Calculated properties

[vdW-DF-cx] cubic MgPtAs (space group F-43m, no. 216), (110) slab, 10.7 Å slab: electron work function = 4.42 eV
[MS0] rhombohedral Sr4S3 (space group R-3m, no. 166), (10-11) slab, 10.9 Å slab: electron work function = 3.44 eV
[DFT-r2SCAN] yttrium monosulphide, (001)-cut slab, slab thickness of about 11 Å: electron work function = 2.22 eV
[DFT-r2SCAN] orthorhombic Mg5MnPt6 (space group Immm, no. 71), (001) slab, 12.4 Å slab: electron work function = 4.09 eV
[DFT-r2SCAN] La2Ru2Ga2C (space group C2/m), (100) surface, 12.9 Å film: electron work function = 3.63 eV
[DFT-HSE06] TiVRuSn (space group F-43m), (110) surface, 11.1 Å film: electron work function = 4.31 eV
[r2SCAN+rVV10] tetragonal AgIn8 (space group I4/mmm, no. 139), (100) slab, 4.9 Å slab: electron work function = 4.33 eV
[DFT-PBEsol] CaInN, (100)-cut slab, thickness: approx. 11 Å, indexing: ordered cell, substitution: Hg for outermost In: electron work function = 3.55 eV